r2SCAN gives Rh6Zn5In (Immm) (remark: metallic, and in good metals electrons carry most of the heat) a bulk over shear modulus of 2.30, a longitudinal sound speed of 5.33 km/s, a transverse sound speed of 2.79 km/s, a mean sound speed of 3.13 km/s, a Debye temperature of 388 K and a minimum lattice thermal conductivity of 1.1 W/(m K).
r2SCAN gives BaIrGa3 (#74) (remark: metallic, and in good metals electrons carry most of the heat) a bulk over shear modulus of 2.08, a longitudinal sound speed of 4.17 km/s, a transverse sound speed of 2.25 km/s, a mean sound speed of 2.52 km/s, a Debye temperature of 266 K and a minimum lattice thermal conductivity of 0.61 W/(m K).
r2SCAN predicts that LaZr2Ni9 (#166) (remark: metallic, and in good metals electrons carry most of the heat) has a bulk over shear modulus of 2.57, a longitudinal sound speed of 5.43 km/s, a transverse sound speed of 2.75 km/s, a mean sound speed of 3.08 km/s, a Debye temperature of 383 K and a minimum lattice thermal conductivity of 1.1 W/(m K).
r2SCAN predicts that SrPd3Si (#129) (remark: metallic, and in good metals electrons carry most of the heat) has a bulk over shear modulus of 2.54, a longitudinal sound speed of 4.61 km/s, a transverse sound speed of 2.34 km/s, a mean sound speed of 2.62 km/s, a Debye temperature of 293 K and a minimum lattice thermal conductivity of 0.73 W/(m K).
r2SCAN predicts that Ca2LaRuO6 (#7) has a bulk over shear modulus of 2.25, a longitudinal sound speed of 6.56 km/s, a transverse sound speed of 3.46 km/s, a mean sound speed of 3.87 km/s, a Debye temperature of 487 K and a minimum lattice thermal conductivity of 1.3 W/(m K).
r2SCAN predicts that Y2RuSi2 (#12) (remark: metallic, and in good metals electrons carry most of the heat) has a bulk over shear modulus of 1.64, a longitudinal sound speed of 5.90 km/s, a transverse sound speed of 3.43 km/s, a mean sound speed of 3.80 km/s, a Debye temperature of 418 K and a minimum lattice thermal conductivity of 0.97 W/(m K).
r2SCAN+rVV10 predicts that C12H10Cd2N16 (#2) has a bulk over shear modulus of 2.72, a longitudinal sound speed of 3.40 km/s, a transverse sound speed of 1.69 km/s, a mean sound speed of 1.89 km/s, a Debye temperature of 252 K and a minimum lattice thermal conductivity of 0.76 W/(m K).
r2SCAN predicts that Y2PdCu (#11) (remark: metallic, and in good metals electrons carry most of the heat) has a bulk over shear modulus of 3.05, a longitudinal sound speed of 4.17 km/s, a transverse sound speed of 1.99 km/s, a mean sound speed of 2.24 km/s, a Debye temperature of 238 K and a minimum lattice thermal conductivity of 0.58 W/(m K).